First-principles data

Task: estimate the r2SCAN on HSE06 geometries result for a Fe atom occupying a Si lattice site in alpha-quartz SiO2 (charge -2, spin 2, about C2 symmetry, nucleus: O with 2 Si at 1.61 to 1.65 Å, 4.35 Å from the atom with the most spin, mean of 2 alike).
Answer: quadrupole coupling eQVzz/h of ¹⁷O -4.66 MHz and net spin on the atom (in its Voronoi cell) 0.003 electrons

Q: What does r2SCAN on HSE06 geometries give for the O–O complex (O(i)–O(i)) in monoclinic HfO2 (charge -1, spin 1/2, about C1 symmetry, nucleus: O with 3 Hf at 2.04 to 2.11 Å, 2.52 Å from the atom with the most spin) (remark: this charge is never the stable one)?
A: The quadrupole coupling eQVzz/h of ¹⁷O is 0.98 MHz and the net spin on the atom (in its Voronoi cell) is 0.033 electrons.

Q: What does r2SCAN on HSE06 geometries give for interstitial N in alpha-Al2O3 (R-3c) (charge +2, spin 1/2, about C1 symmetry, nucleus: O with 4 Al at 1.87 to 1.93 Å, 2.28 Å from the atom with the most spin) (remark: a lower, rearranged state exists; the sign means little, as η is near 1)?
A: The quadrupole coupling eQVzz/h of ¹⁷O is -2.53 MHz.

Q: What does DD-PBE0 on HSE06 geometries give for a H interstitial defect in monoclinic HfZrO4 (Pc) (polar orthorhombic phase, Hf and Zr in alternate (001) planes, charge 0, spin 1/2, about C1 symmetry, nucleus: O with 2 Hf at 2.12 to 2.27 Å and 2 Zr at 2.14 to 2.22 Å, 2.22 Å from the atom with the most spin) (remark: this charge is never the stable one; the sign means little, as η is near 1)?
A: The quadrupole coupling eQVzz/h of ¹⁷O is -1.14 MHz.

Task: estimate the r2SCAN on HSE06 geometries result for a Ca atom occupying an In lattice site in bixbyite In2O3 (Ia-3) (charge +1, spin 1, on the In site with 6 O at a mean 2.18 Å, about Ci symmetry, nucleus: O with 4 In at 2.14 to 2.32 Å, 2.68 Å from the atom with the most spin, mean of 2 alike) (remark: a lower, rearranged state exists).
Answer: quadrupole coupling eQVzz/h of ¹⁷O -2.08 MHz and net spin on the atom (in its Voronoi cell) 0.157 electrons

Task: estimate the r2SCAN on HSE06 geometries result for a Mg atom occupying a Ga lattice site in β-Ga2O3 (charge +1, spin 1, on the Ga site with 6 O at a mean 2.00 Å, about C1 symmetry, nucleus: O with 2 Ga at 1.92 to 2.09 Å and 1 Mg at 2.15 Å, with the most spin).
Answer: quadrupole coupling eQVzz/h of ¹⁷O -11.4 MHz and net spin on the atom (in its Voronoi cell) 0.746 electrons

Task: estimate the r2SCAN on HSE06 geometries result for a N atom occupying an O lattice site in anatase (TiO2) (charge 0, spin 1/2, about C2v symmetry, nucleus: O with 3 Ti at 1.92 to 2.00 Å, 4.07 Å from the atom with the most spin) (remark: this charge is never the stable one).
Answer: quadrupole coupling eQVzz/h of ¹⁷O -1.08 MHz and net spin on the atom (in its Voronoi cell) -0.002 electrons